DFT results

PBE gives rock-salt magnesium selenide an atomic volume of 20.9 Å^3/atom. LDA gives WMoS4 in P-6m2 a CBM effective mass of 0.58 m_0. rev-vdW-DF2 predicts that CdSn2CuO4 in P4mm (at 1 GPa) has a cell parameter a of 3.881 Å, a length of lattice vector c of 8.406 Å, a D_calc of 6.261 g cm⁻³ and an average distance from each atom to its closest neighbor of 2.133 Å. PBEsol gives HfZrCN in P4/mmm (at 1.5 GPa) (remark: without LO-TO splitting) an ω_max(Γ) of 554 cm⁻¹. PBE predicts that Cs2PbSnCl6 in P4/m (-2% uniaxial strain along [110]) has a CBM effective mass of 0.27 m_0. SevenNet-l3i5 (machine-learned potential) predicts that MgZn2O3 in P-3m1 has an atomic volume of 10.0 Å^3/atom. PBEsol gives Fe2Co3Pt in Cmmm (+1.6% biaxial strain in the (100) plane, other dimensions held) a density of states within about 0.2 eV of the Fermi energy of 0.897 states/eV per atom, a DOS spin polarization near EF of -65.90 %, a maximum atom-resolved spin moment of 2.762 μB, a strain energy per atom of 9.359 meV per atom and a direction-averaged in-plane stress σip (positive for tension) of 7.866 GPa. MACE-MPA-0 (machine-learned potential) predicts that K3IBr2 in P-3m1 has a C44 of 8.33 GPa. HSE06@PBE predicts that α-gallium oxide in R-3c (-0.75% uniaxial strain along [1-100]) has a theoretical band-gap energy of 4.42 eV. Experiment gives unstrained Ga2O3 (α, corundum, R-3c) a band gap of 5.1 eV. PET-MAD-S 1.6 (machine-learned potential) gives Sn2Pb3Si3 in R3m (+2% biaxial strain in the (0001) plane, other dimensions held) a strain energy per atom of 8.368 meV per atom and a direction-averaged in-plane stress σip (positive for tension) of 2.034 GPa. LDA predicts that NaLiCl2 in P4/mmm has an atomic volume of 18.4 Å^3/atom. LAK gives Sn2ScTaO6 in Fm-3m a CBM effective mass of 0.29 m_0. PET-OMAD-S (machine-learned potential) gives Na3ScCl6 in P21/c (-0.8% biaxial strain in the (001) plane) an atomic volume of 23.1 Å^3/atom. r2SCAN gives W3Mn in R-3m (remark: doubtful: it includes the strain energy of another functional's geometry) an E_form of 0.17 eV/atom. PBEsol gives Zn2SSe in Cm (-1% biaxial strain in the (100) plane) an atomic volume of 20.4 Å^3/atom. PBEsol predicts that KLiTaNbO6 in R3 has a CBM effective mass of 0.72 m_0.